Relaxed structures from a DFT study of these cases:
- H2 adsorbed on TiN(111), with a full layer of O in the places of the next N, and H on one O in three, carrying the product of O-H* + Ru(EtCp)2 → O-Ru(EtCp)* + EtCpH
- the reaction Ru(EtCp)* + H2 → RuH(EtCp)* + H* (with that H on an atom that held the fragment) on TiN(111), with a full layer of O in the places of the next N, and H on one O in three, carrying the product of O-H* + Ru(EtCp)2 → O-Ru(EtCp)* + EtCpH
- the reaction Ru(EtCp)* + H2 → RuH* + EtCpH on TiN(111), with a full layer of O in the places of the next N, and H on one O in three, carrying the product of O-H* + Ru(EtCp)2 → O-Ru(EtCp)* + EtCpH

They can include metastable forms and reference structures, such as a clean host or a free molecule. Learned potentials proposed many of the starting structures, and made any amorphous part.

A slab (C7H12N36O24RuTi48), relaxed in r2SCAN+rVV10 with the first 48 atoms held:
128
Lattice="10.3475 0 0 -5.1737 8.9612 0 0 0 30" pbc="T T F"
O 1.725 0 6
O 6.898 0 6
O -0.862 1.494 6
O 4.312 1.494 6
O 1.725 2.987 6
O 6.898 2.987 6
O -0.862 4.481 6
O 4.312 4.481 6
O -3.449 5.974 6
O 1.725 5.974 6
O -0.862 7.468 6
O 4.312 7.468 6
Ti 3.449 0 6.95
Ti 8.623 0 6.95
Ti 0.862 1.494 6.95
Ti 6.036 1.494 6.95
Ti -1.725 2.987 6.95
Ti 3.449 2.987 6.95
Ti 0.862 4.481 6.95
Ti 6.036 4.481 6.95
Ti -1.725 5.974 6.95
Ti 3.449 5.974 6.95
Ti -4.312 7.468 6.95
Ti 0.862 7.468 6.95
N 0 0 8.17
N 5.174 0 8.17
N 2.587 1.494 8.17
N 7.761 1.494 8.17
N 0 2.987 8.17
N 5.174 2.987 8.17
N -2.587 4.481 8.17
N 2.587 4.481 8.17
N 0 5.974 8.17
N 5.174 5.974 8.17
N -2.587 7.468 8.17
N 2.587 7.468 8.17
Ti 1.725 0 9.389
Ti 6.898 0 9.389
Ti -0.862 1.494 9.389
Ti 4.312 1.494 9.389
Ti 1.725 2.987 9.389
Ti 6.898 2.987 9.389
Ti -0.862 4.481 9.389
Ti 4.312 4.481 9.389
Ti -3.449 5.974 9.389
Ti 1.725 5.974 9.389
Ti -0.862 7.468 9.389
Ti 4.312 7.468 9.389
N 3.446 0 10.61
N 0.861 1.495 10.613
N 6.035 1.501 10.611
N -1.721 2.983 10.613
N 3.453 2.991 10.613
N 0.861 4.472 10.611
N 6.035 4.479 10.614
N -1.728 5.973 10.61
N 3.449 5.978 10.614
N -4.311 7.467 10.611
N 0.864 7.467 10.61
N 3.448 8.957 10.614
Ti 0.001 0 11.839
Ti 5.181 0.008 11.817
Ti 2.589 1.5 11.831
Ti 7.755 1.487 11.844
Ti 5.175 2.991 11.85
Ti -2.582 4.471 11.834
Ti 2.582 4.487 11.846
Ti 0.006 5.964 11.819
Ti 5.172 5.972 11.839
Ti -2.588 7.467 11.842
Ti 2.576 7.468 11.846
Ti 0.001 2.983 11.852
N -0.868 7.466 13.04
N -0.86 1.506 13.07
N 4.311 1.494 13.071
N 1.704 2.994 13.072
N 6.878 2.976 13.073
N -0.863 4.479 13.072
N 4.315 4.466 13.071
N -3.451 5.98 13.06
N 1.738 5.979 13.06
N 4.321 7.466 13.082
N -3.451 8.952 13.058
N 1.738 8.954 13.06
Ti 0.896 1.427 14.249
Ti 6.066 1.415 14.245
Ti 6.069 4.543 14.248
Ti 0.887 4.555 14.241
Ti 0.812 7.463 14.183
Ti 3.427 0.04 14.253
Ti 8.672 0.062 14.254
Ti 3.359 2.996 14.251
Ti 8.535 2.975 14.25
Ti -1.741 5.928 14.263
Ti 3.499 5.908 14.256
Ti 6.03 7.466 14.309
O 2.59 1.495 15.271
O 7.751 1.481 15.276
O 2.578 4.49 15.274
O 7.763 4.474 15.27
O -0.032 6.035 15.323
O 5.179 5.974 15.276
O -2.517 7.463 15.29
O -0.028 8.906 15.306
O -5.169 8.957 15.277
O -0.008 2.987 15.381
O 5.168 2.979 15.385
O 2.576 7.466 15.378
H -0.009 2.979 16.344
H 5.179 2.991 16.346
H 2.51 7.473 16.338
Ru -0.907 7.529 16.797
H 0.838 4.69 17.209
H 3.528 0.899 18.239
H -3.32 7.756 18.184
C 0.915 4.587 18.291
C -2.257 7.707 18.378
C -1.364 8.827 18.379
H 1.787 3.97 18.512
C -1.496 6.505 18.549
H -1.896 5.503 18.573
H 1.971 6.447 18.558
C -0.032 8.306 18.551
H 0.88 8.886 18.573
H 0.029 4.07 18.669
C -0.104 6.879 18.657
C 1.053 5.969 18.917
H 1.17 5.874 20.004

A slab (C7H14N36O24RuTi48), relaxed in r2SCAN+rVV10 with the first 48 atoms held:
130
Lattice="10.3475 0 0 -5.1737 8.9612 0 0 0 30" pbc="T T F"
O 1.725 0 6
O 6.898 0 6
O -0.862 1.494 6
O 4.312 1.494 6
O 1.725 2.987 6
O 6.898 2.987 6
O -0.862 4.481 6
O 4.312 4.481 6
O -3.449 5.974 6
O 1.725 5.974 6
O -0.862 7.468 6
O 4.312 7.468 6
Ti 3.449 0 6.95
Ti 8.623 0 6.95
Ti 0.862 1.494 6.95
Ti 6.036 1.494 6.95
Ti -1.725 2.987 6.95
Ti 3.449 2.987 6.95
Ti 0.862 4.481 6.95
Ti 6.036 4.481 6.95
Ti -1.725 5.974 6.95
Ti 3.449 5.974 6.95
Ti -4.312 7.468 6.95
Ti 0.862 7.468 6.95
N 0 0 8.17
N 5.174 0 8.17
N 2.587 1.494 8.17
N 7.761 1.494 8.17
N 0 2.987 8.17
N 5.174 2.987 8.17
N -2.587 4.481 8.17
N 2.587 4.481 8.17
N 0 5.974 8.17
N 5.174 5.974 8.17
N -2.587 7.468 8.17
N 2.587 7.468 8.17
Ti 1.725 0 9.389
Ti 6.898 0 9.389
Ti -0.862 1.494 9.389
Ti 4.312 1.494 9.389
Ti 1.725 2.987 9.389
Ti 6.898 2.987 9.389
Ti -0.862 4.481 9.389
Ti 4.312 4.481 9.389
Ti -3.449 5.974 9.389
Ti 1.725 5.974 9.389
Ti -0.862 7.468 9.389
Ti 4.312 7.468 9.389
N 3.446 0 10.61
N 0.861 1.494 10.613
N 6.034 1.501 10.611
N -1.721 2.983 10.613
N 3.453 2.99 10.613
N 0.861 4.472 10.611
N 6.034 4.479 10.612
N -1.727 5.973 10.61
N 3.449 5.978 10.614
N -4.311 7.467 10.611
N 0.865 7.468 10.611
N 3.449 8.957 10.614
Ti 5.18 0.008 11.819
Ti 2.589 1.5 11.832
Ti 7.755 1.487 11.843
Ti 5.174 2.991 11.85
Ti 2.582 4.486 11.846
Ti 7.763 4.471 11.832
Ti 0.006 5.964 11.818
Ti 5.173 5.973 11.84
Ti -2.588 7.467 11.842
Ti 2.578 7.468 11.845
Ti -5.173 8.96 11.84
Ti 0.002 2.983 11.851
N -0.87 7.467 13.04
N -0.859 1.504 13.068
N 4.311 1.495 13.072
N 1.704 2.995 13.073
N 6.877 2.975 13.07
N -0.861 4.478 13.069
N 4.314 4.466 13.07
N -3.452 5.982 13.058
N 1.738 5.979 13.06
N 4.321 7.466 13.084
N -3.451 8.951 13.059
N 1.738 8.954 13.06
Ti 0.897 1.427 14.249
Ti 6.067 1.416 14.248
Ti 8.536 2.976 14.244
Ti 6.071 4.541 14.243
Ti 0.891 4.555 14.247
Ti 0.811 7.463 14.182
Ti 3.426 0.039 14.256
Ti 8.673 0.064 14.257
Ti 3.36 2.994 14.253
Ti -1.744 5.931 14.251
Ti 3.499 5.908 14.256
Ti 6.032 7.467 14.313
O 2.59 1.494 15.271
O 7.753 1.484 15.276
O 2.577 4.49 15.279
O 7.762 4.475 15.269
O -0.033 6.024 15.316
O 5.18 5.971 15.279
O -2.514 7.464 15.299
O -0.027 8.909 15.306
O -5.169 8.958 15.277
O -0.005 2.989 15.376
O 5.169 2.981 15.382
O 2.574 7.467 15.375
H -0.037 2.977 16.338
H 5.179 3.024 16.344
H 2.483 7.473 16.333
Ru -0.861 7.491 16.782
H -1.58 4.051 17.414
H 5.475 4.968 17.496
H 0.821 4.88 17.751
H 5.535 4.566 18.123
H -0.576 2.891 18.325
C -1.018 3.892 18.339
H 4.892 0.755 18.426
H -2.71 6.086 18.432
H -2.811 8.793 18.375
C 0.053 4.959 18.53
C -0.485 6.355 18.523
C -1.862 6.752 18.484
C 0.319 7.553 18.532
C -1.918 8.192 18.456
C -0.576 8.678 18.484
H 1.396 7.593 18.614
H -1.734 3.904 19.164
H 0.572 4.797 19.483

A slab (C7H14N36O24RuTi48), relaxed in r2SCAN+rVV10 with the first 48 atoms held:
130
Lattice="10.3475 0 0 -5.1737 8.9612 0 0 0 30" pbc="T T F"
O 1.725 0 6
O 6.898 0 6
O -0.862 1.494 6
O 4.312 1.494 6
O 1.725 2.987 6
O 6.898 2.987 6
O -0.862 4.481 6
O 4.312 4.481 6
O -3.449 5.974 6
O 1.725 5.974 6
O -0.862 7.468 6
O 4.312 7.468 6
Ti 3.449 0 6.95
Ti 8.623 0 6.95
Ti 0.862 1.494 6.95
Ti 6.036 1.494 6.95
Ti -1.725 2.987 6.95
Ti 3.449 2.987 6.95
Ti 0.862 4.481 6.95
Ti 6.036 4.481 6.95
Ti -1.725 5.974 6.95
Ti 3.449 5.974 6.95
Ti -4.312 7.468 6.95
Ti 0.862 7.468 6.95
N 0 0 8.17
N 5.174 0 8.17
N 2.587 1.494 8.17
N 7.761 1.494 8.17
N 0 2.987 8.17
N 5.174 2.987 8.17
N -2.587 4.481 8.17
N 2.587 4.481 8.17
N 0 5.974 8.17
N 5.174 5.974 8.17
N -2.587 7.468 8.17
N 2.587 7.468 8.17
Ti 1.725 0 9.389
Ti 6.898 0 9.389
Ti -0.862 1.494 9.389
Ti 4.312 1.494 9.389
Ti 1.725 2.987 9.389
Ti 6.898 2.987 9.389
Ti -0.862 4.481 9.389
Ti 4.312 4.481 9.389
Ti -3.449 5.974 9.389
Ti 1.725 5.974 9.389
Ti -0.862 7.468 9.389
Ti 4.312 7.468 9.389
N 3.446 0 10.61
N 0.861 1.494 10.613
N 6.034 1.501 10.611
N -1.721 2.983 10.613
N 3.453 2.991 10.613
N 0.861 4.472 10.611
N 6.034 4.479 10.613
N -1.728 5.973 10.61
N 3.449 5.978 10.614
N -4.311 7.467 10.611
N 0.865 7.467 10.611
N 3.449 8.957 10.614
Ti 0.001 0 11.84
Ti 5.18 0.008 11.819
Ti 2.589 1.5 11.832
Ti 7.755 1.486 11.844
Ti 2.582 4.487 11.845
Ti 7.763 4.47 11.833
Ti 0.006 5.964 11.819
Ti 5.172 5.972 11.84
Ti -2.588 7.467 11.842
Ti 2.577 7.468 11.846
Ti 0.002 2.983 11.851
Ti 5.175 2.991 11.85
N -0.869 7.466 13.04
N -0.859 1.504 13.069
N 4.312 1.494 13.071
N 1.704 2.996 13.071
N 6.877 2.976 13.072
N -0.862 4.478 13.07
N 4.315 4.467 13.071
N -3.452 5.981 13.059
N 1.738 5.979 13.06
N 4.321 7.466 13.084
N -3.451 8.95 13.059
N 1.738 8.953 13.061
Ti 0.896 1.428 14.246
Ti 6.067 1.417 14.247
Ti 3.361 2.997 14.246
Ti 8.537 2.974 14.245
Ti 6.071 4.542 14.248
Ti 0.891 4.555 14.247
Ti 0.81 7.464 14.184
Ti 3.428 0.039 14.254
Ti 8.672 0.063 14.256
Ti -1.744 5.93 14.253
Ti 3.498 5.908 14.256
Ti 6.031 7.466 14.315
O 2.59 1.495 15.27
O 7.753 1.483 15.276
O -2.584 4.475 15.27
O 2.576 4.488 15.278
O -0.033 6.025 15.316
O 5.18 5.972 15.276
O -2.516 7.465 15.296
O -0.029 8.908 15.308
O -5.168 8.959 15.277
O -0.002 2.988 15.376
O 5.167 2.98 15.385
O 2.575 7.466 15.376
H -0.024 2.975 16.34
H 5.164 2.998 16.347
H 2.494 7.47 16.336
Ru -0.877 7.49 16.784
H -1.544 4.027 17.417
H 2.426 2.351 17.515
H 0.84 4.904 17.751
H 2.363 2.611 18.213
H -0.511 2.889 18.323
C -0.977 3.879 18.34
H -2.716 6.041 18.404
H -2.868 8.746 18.362
H 4.814 0.758 18.452
C 0.071 4.969 18.53
C -0.496 6.354 18.524
C -1.881 6.722 18.47
C 0.283 7.567 18.548
C -1.964 8.161 18.45
C -0.633 8.675 18.496
H 1.359 7.627 18.64
H -1.691 3.871 19.167
H 0.593 4.817 19.483

A slab (C7H12N36O24RuTi48), relaxed in r2SCAN+rVV10 with the first 48 atoms held:
128
Lattice="10.3475 0 0 -5.1737 8.9612 0 0 0 30" pbc="T T F"
O 1.725 0 6
O 6.898 0 6
O -0.862 1.494 6
O 4.312 1.494 6
O 1.725 2.987 6
O 6.898 2.987 6
O -0.862 4.481 6
O 4.312 4.481 6
O -3.449 5.974 6
O 1.725 5.974 6
O -0.862 7.468 6
O 4.312 7.468 6
Ti 3.449 0 6.95
Ti 8.623 0 6.95
Ti 0.862 1.494 6.95
Ti 6.036 1.494 6.95
Ti -1.725 2.987 6.95
Ti 3.449 2.987 6.95
Ti 0.862 4.481 6.95
Ti 6.036 4.481 6.95
Ti -1.725 5.974 6.95
Ti 3.449 5.974 6.95
Ti -4.312 7.468 6.95
Ti 0.862 7.468 6.95
N 0 0 8.17
N 5.174 0 8.17
N 2.587 1.494 8.17
N 7.761 1.494 8.17
N 0 2.987 8.17
N 5.174 2.987 8.17
N -2.587 4.481 8.17
N 2.587 4.481 8.17
N 0 5.974 8.17
N 5.174 5.974 8.17
N -2.587 7.468 8.17
N 2.587 7.468 8.17
Ti 1.725 0 9.389
Ti 6.898 0 9.389
Ti -0.862 1.494 9.389
Ti 4.312 1.494 9.389
Ti 1.725 2.987 9.389
Ti 6.898 2.987 9.389
Ti -0.862 4.481 9.389
Ti 4.312 4.481 9.389
Ti -3.449 5.974 9.389
Ti 1.725 5.974 9.389
Ti -0.862 7.468 9.389
Ti 4.312 7.468 9.389
N 3.446 0 10.61
N 0.861 1.494 10.613
N 6.034 1.501 10.611
N -1.721 2.983 10.613
N 3.453 2.991 10.614
N 0.862 4.472 10.611
N 6.034 4.479 10.613
N -1.728 5.973 10.61
N 3.449 5.978 10.615
N -4.311 7.467 10.611
N 0.865 7.467 10.611
N 3.449 8.956 10.614
Ti 0.001 0 11.841
Ti 5.181 0.008 11.819
Ti 2.589 1.5 11.832
Ti 7.755 1.487 11.843
Ti 2.583 4.487 11.845
Ti 7.763 4.471 11.833
Ti 0.006 5.964 11.818
Ti 5.173 5.972 11.841
Ti -2.588 7.467 11.843
Ti 2.576 7.468 11.846
Ti 0.002 2.984 11.852
Ti 5.175 2.992 11.85
N -0.869 7.467 13.04
N -0.859 1.504 13.068
N 4.312 1.494 13.071
N 1.704 2.995 13.072
N 6.877 2.976 13.071
N -0.862 4.478 13.069
N 4.315 4.466 13.072
N -3.452 5.982 13.059
N 1.738 5.979 13.06
N 4.321 7.466 13.083
N -3.451 8.951 13.06
N 1.738 8.954 13.06
Ti 0.898 1.428 14.248
Ti 6.068 1.417 14.246
Ti 8.537 2.975 14.243
Ti 6.071 4.543 14.248
Ti 0.891 4.555 14.247
Ti 0.811 7.464 14.183
Ti 3.427 0.04 14.256
Ti 8.673 0.064 14.255
Ti 3.359 2.995 14.25
Ti -1.743 5.93 14.252
Ti 3.499 5.908 14.256
Ti 6.031 7.467 14.315
O 2.591 1.495 15.271
O 7.753 1.483 15.276
O -2.585 4.475 15.269
O 2.576 4.489 15.278
O -0.032 6.024 15.316
O 5.18 5.972 15.277
O -2.513 7.465 15.299
O -0.028 8.908 15.306
O -5.168 8.959 15.277
O -0.005 2.989 15.376
O 5.168 2.98 15.384
O 2.575 7.467 15.375
H -0.036 2.975 16.338
H 5.166 2.997 16.345
H 2.492 7.471 16.335
Ru -0.867 7.488 16.785
H -1.59 4.039 17.403
H 0.805 4.869 17.775
H -0.599 2.882 18.33
C -1.042 3.882 18.336
H 4.893 0.745 18.441
H -2.737 6.094 18.414
H -2.817 8.803 18.365
C 0.026 4.95 18.542
C -0.509 6.347 18.526
C -1.883 6.752 18.477
C 0.303 7.54 18.543
C -1.929 8.194 18.451
C -0.583 8.67 18.493
H 1.38 7.571 18.631
H -1.77 3.894 19.15
H 0.529 4.788 19.502

A slab (C7H14N36O24RuTi48), relaxed in r2SCAN+rVV10 with the first 48 atoms held:
130
Lattice="10.3475 0 0 -5.1737 8.9612 0 0 0 30" pbc="T T F"
O 1.725 0 6
O 6.898 0 6
O -0.862 1.494 6
O 4.312 1.494 6
O 1.725 2.987 6
O 6.898 2.987 6
O -0.862 4.481 6
O 4.312 4.481 6
O -3.449 5.974 6
O 1.725 5.974 6
O -0.862 7.468 6
O 4.312 7.468 6
Ti 3.449 0 6.95
Ti 8.623 0 6.95
Ti 0.862 1.494 6.95
Ti 6.036 1.494 6.95
Ti -1.725 2.987 6.95
Ti 3.449 2.987 6.95
Ti 0.862 4.481 6.95
Ti 6.036 4.481 6.95
Ti -1.725 5.974 6.95
Ti 3.449 5.974 6.95
Ti -4.312 7.468 6.95
Ti 0.862 7.468 6.95
N 0 0 8.17
N 5.174 0 8.17
N 2.587 1.494 8.17
N 7.761 1.494 8.17
N 0 2.987 8.17
N 5.174 2.987 8.17
N -2.587 4.481 8.17
N 2.587 4.481 8.17
N 0 5.974 8.17
N 5.174 5.974 8.17
N -2.587 7.468 8.17
N 2.587 7.468 8.17
Ti 1.725 0 9.389
Ti 6.898 0 9.389
Ti -0.862 1.494 9.389
Ti 4.312 1.494 9.389
Ti 1.725 2.987 9.389
Ti 6.898 2.987 9.389
Ti -0.862 4.481 9.389
Ti 4.312 4.481 9.389
Ti -3.449 5.974 9.389
Ti 1.725 5.974 9.389
Ti -0.862 7.468 9.389
Ti 4.312 7.468 9.389
N 3.447 0 10.61
N 0.861 1.495 10.613
N 6.035 1.501 10.611
N -1.721 2.983 10.613
N 3.453 2.991 10.613
N 0.861 4.472 10.611
N 6.035 4.479 10.613
N -1.728 5.973 10.611
N 3.449 5.978 10.614
N -4.311 7.467 10.611
N 0.864 7.468 10.612
N 3.448 8.957 10.614
Ti 0.001 0 11.839
Ti 5.181 0.009 11.821
Ti 2.589 1.5 11.832
Ti 7.755 1.486 11.846
Ti 2.581 4.486 11.844
Ti 7.764 4.471 11.834
Ti 0.007 5.963 11.82
Ti 5.174 5.973 11.838
Ti -2.588 7.467 11.842
Ti 2.577 7.469 11.846
Ti 0.001 2.984 11.851
Ti 5.175 2.99 11.851
N -0.868 7.466 13.042
N -0.859 1.506 13.07
N 4.312 1.494 13.071
N 1.703 2.995 13.071
N 6.877 2.976 13.074
N -0.863 4.477 13.072
N 4.316 4.467 13.068
N -3.452 5.98 13.059
N 1.737 5.98 13.06
N 4.322 7.467 13.081
N -3.452 8.952 13.058
N 1.737 8.953 13.062
Ti 0.897 1.428 14.248
Ti 6.066 1.415 14.249
Ti 3.362 2.995 14.242
Ti 0.889 4.556 14.245
Ti 0.81 7.466 14.189
Ti 3.427 0.041 14.254
Ti 8.673 0.064 14.253
Ti 8.534 2.976 14.251
Ti 6.071 4.543 14.251
Ti -1.744 5.929 14.254
Ti 3.499 5.908 14.251
Ti 6.031 7.466 14.313
O 2.59 1.497 15.273
O 7.753 1.48 15.278
O -2.584 4.476 15.271
O 2.578 4.487 15.27
O -0.03 6.025 15.32
O 5.178 5.973 15.277
O -2.52 7.465 15.289
O -0.032 8.905 15.314
O -5.168 8.958 15.276
O -0.005 2.991 15.386
O 5.165 2.981 15.383
O 2.582 7.467 15.371
H -0.014 2.98 16.348
H 5.138 2.997 16.345
H 2.547 7.461 16.333
Ru -0.887 7.477 16.796
H 1.974 5.638 17.353
H 3.197 2.527 17.47
H 3.45 2.855 18.093
H 2.469 0.087 18.31
H -2.976 6.346 18.33
H 2.204 8.083 18.267
C 2.273 5.907 18.369
H 3.364 5.906 18.407
C -2.051 6.893 18.442
C -1.908 8.328 18.422
H 5.106 0.639 18.461
H -0.527 5.265 18.532
C -0.747 6.322 18.546
C -0.511 8.616 18.513
C 0.232 7.385 18.594
C 1.709 7.258 18.797
H 1.92 5.113 19.031
H 1.938 7.426 19.857

A slab (C7H12N36O24RuTi48), relaxed in r2SCAN+rVV10 with the first 48 atoms held:
128
Lattice="10.3475 0 0 -5.1737 8.9612 0 0 0 30" pbc="T T F"
O 1.725 0 6
O 6.898 0 6
O -0.862 1.494 6
O 4.312 1.494 6
O 1.725 2.987 6
O 6.898 2.987 6
O -0.862 4.481 6
O 4.312 4.481 6
O -3.449 5.974 6
O 1.725 5.974 6
O -0.862 7.468 6
O 4.312 7.468 6
Ti 3.449 0 6.95
Ti 8.623 0 6.95
Ti 0.862 1.494 6.95
Ti 6.036 1.494 6.95
Ti -1.725 2.987 6.95
Ti 3.449 2.987 6.95
Ti 0.862 4.481 6.95
Ti 6.036 4.481 6.95
Ti -1.725 5.974 6.95
Ti 3.449 5.974 6.95
Ti -4.312 7.468 6.95
Ti 0.862 7.468 6.95
N 0 0 8.17
N 5.174 0 8.17
N 2.587 1.494 8.17
N 7.761 1.494 8.17
N 0 2.987 8.17
N 5.174 2.987 8.17
N -2.587 4.481 8.17
N 2.587 4.481 8.17
N 0 5.974 8.17
N 5.174 5.974 8.17
N -2.587 7.468 8.17
N 2.587 7.468 8.17
Ti 1.725 0 9.389
Ti 6.898 0 9.389
Ti -0.862 1.494 9.389
Ti 4.312 1.494 9.389
Ti 1.725 2.987 9.389
Ti 6.898 2.987 9.389
Ti -0.862 4.481 9.389
Ti 4.312 4.481 9.389
Ti -3.449 5.974 9.389
Ti 1.725 5.974 9.389
Ti -0.862 7.468 9.389
Ti 4.312 7.468 9.389
N 3.446 0 10.61
N 0.861 1.495 10.613
N 6.035 1.501 10.611
N -1.721 2.983 10.613
N 3.453 2.991 10.613
N 0.861 4.472 10.611
N 6.035 4.479 10.614
N -1.727 5.973 10.611
N 3.449 5.978 10.614
N -4.311 7.467 10.61
N 0.864 7.467 10.611
N 3.448 8.957 10.614
Ti 0.001 0 11.84
Ti 5.182 0.009 11.818
Ti 2.589 1.501 11.833
Ti 7.755 1.487 11.845
Ti -2.582 4.471 11.835
Ti 2.582 4.486 11.847
Ti 0.006 5.964 11.819
Ti 5.173 5.973 11.839
Ti -2.588 7.466 11.842
Ti 2.577 7.468 11.847
Ti 0.002 2.984 11.852
Ti 5.175 2.991 11.85
N -0.869 7.466 13.04
N -0.859 1.505 13.069
N 4.311 1.495 13.071
N 1.704 2.994 13.073
N 6.877 2.976 13.073
N -0.863 4.478 13.072
N 4.315 4.466 13.071
N -3.45 5.98 13.059
N 1.738 5.98 13.059
N 4.321 7.466 13.081
N -3.451 8.952 13.057
N 1.738 8.954 13.06
Ti 0.897 1.428 14.249
Ti 6.066 1.415 14.246
Ti 6.07 4.543 14.248
Ti 0.888 4.555 14.241
Ti 0.811 7.463 14.184
Ti 3.428 0.04 14.252
Ti 8.672 0.063 14.253
Ti 3.358 2.995 14.252
Ti 8.534 2.975 14.25
Ti -1.741 5.928 14.261
Ti 3.499 5.908 14.255
Ti 6.028 7.466 14.308
O 2.59 1.495 15.272
O 7.751 1.48 15.277
O 2.578 4.491 15.275
O 7.763 4.474 15.271
O -0.032 6.033 15.323
O 5.179 5.974 15.276
O -2.519 7.463 15.288
O -0.028 8.905 15.308
O -5.168 8.957 15.277
O -0.008 2.987 15.381
O 5.169 2.98 15.385
O 2.576 7.466 15.377
H -0.009 2.981 16.344
H 5.182 2.998 16.347
H 2.519 7.473 16.338
Ru -0.912 7.524 16.795
H 0.869 4.687 17.203
H 3.527 0.894 18.236
H -3.335 7.763 18.16
C 0.896 4.573 18.286
C -2.275 7.706 18.364
C -1.374 8.82 18.376
H 1.75 3.945 18.541
C -1.523 6.498 18.538
H -0.012 4.062 18.618
H -1.931 5.499 18.555
H 1.946 6.428 18.601
C -0.047 8.289 18.56
H 0.868 8.864 18.594
C -0.129 6.863 18.66
C 1.019 5.946 18.933
H 1.111 5.838 20.021

A slab (H4N36O24RuTi48), relaxed in r2SCAN+rVV10 with the first 48 atoms held:
113
Lattice="10.3475 0 0 -5.1737 8.9612 0 0 0 30" pbc="T T F"
O 1.725 0 6
O 6.898 0 6
O -0.862 1.494 6
O 4.312 1.494 6
O 1.725 2.987 6
O 6.898 2.987 6
O -0.862 4.481 6
O 4.312 4.481 6
O -3.449 5.974 6
O 1.725 5.974 6
O -0.862 7.468 6
O 4.312 7.468 6
Ti 3.449 0 6.95
Ti 8.623 0 6.95
Ti 0.862 1.494 6.95
Ti 6.036 1.494 6.95
Ti -1.725 2.987 6.95
Ti 3.449 2.987 6.95
Ti 0.862 4.481 6.95
Ti 6.036 4.481 6.95
Ti -1.725 5.974 6.95
Ti 3.449 5.974 6.95
Ti -4.312 7.468 6.95
Ti 0.862 7.468 6.95
N 0 0 8.17
N 5.174 0 8.17
N 2.587 1.494 8.17
N 7.761 1.494 8.17
N 0 2.987 8.17
N 5.174 2.987 8.17
N -2.587 4.481 8.17
N 2.587 4.481 8.17
N 0 5.974 8.17
N 5.174 5.974 8.17
N -2.587 7.468 8.17
N 2.587 7.468 8.17
Ti 1.725 0 9.389
Ti 6.898 0 9.389
Ti -0.862 1.494 9.389
Ti 4.312 1.494 9.389
Ti 1.725 2.987 9.389
Ti 6.898 2.987 9.389
Ti -0.862 4.481 9.389
Ti 4.312 4.481 9.389
Ti -3.449 5.974 9.389
Ti 1.725 5.974 9.389
Ti -0.862 7.468 9.389
Ti 4.312 7.468 9.389
N 0.866 1.487 10.606
N 6.034 1.497 10.614
N -1.719 2.987 10.61
N 3.457 2.987 10.609
N 0.86 4.476 10.614
N 6.039 4.487 10.606
N -1.721 5.978 10.614
N 3.442 5.978 10.609
N -4.308 7.468 10.61
N 0.859 7.468 10.622
N -1.721 8.957 10.613
N 3.441 8.957 10.608
Ti 5.178 0.012 11.838
Ti 10.332 0 11.816
Ti 2.589 1.504 11.815
Ti 7.764 1.494 11.826
Ti 0.015 2.963 11.827
Ti 5.187 3.011 11.828
Ti 2.591 4.479 11.826
Ti 7.764 4.468 11.816
Ti 0.004 5.961 11.839
Ti 5.158 5.973 11.815
Ti -2.582 7.468 11.846
Ti 2.594 7.468 11.831
N -0.854 1.503 13.052
N 4.306 1.489 13.062
N 1.708 2.988 13.055
N 6.882 2.985 13.055
N -0.868 4.484 13.062
N 4.32 4.468 13.053
N -3.433 5.979 13.055
N 1.715 6.002 13.089
N -0.864 7.467 13.073
N 4.322 7.467 13.066
N 1.715 8.931 13.089
N -3.433 8.954 13.055
Ti 8.66 0.07 14.233
Ti 0.902 1.414 14.232
Ti 6.091 1.464 14.25
Ti 3.383 2.978 14.221
Ti 8.558 2.993 14.22
Ti 6.076 4.558 14.233
Ti 3.486 5.901 14.233
Ti 0.917 4.508 14.25
Ti 0.777 7.466 14.315
Ti 5.992 7.467 14.29
Ti 3.465 0.017 14.36
Ti -1.708 5.955 14.36
O 7.772 1.503 15.248
O 2.598 4.469 15.248
O 5.174 5.977 15.247
O 5.173 8.956 15.247
O 2.582 1.502 15.257
O 7.756 4.469 15.257
O -2.646 7.466 15.295
O 5.165 0.244 15.384
O 0.001 2.942 15.364
O 5.175 3.03 15.364
O -0.008 5.727 15.384
O 2.622 7.466 15.364
Ru -0.719 7.466 16.217
H -0.013 2.965 16.326
H 5.162 3.006 16.326
H 2.566 7.466 16.327
H 0.64 7.467 17.075
